DFT results

According to LDA+U, CoGaLa2O6 (R-3, No. 148) (in the unit cell of La2InGaO6) has a highest spin magnetic moment among all atomic sites of 3.046 μ_B.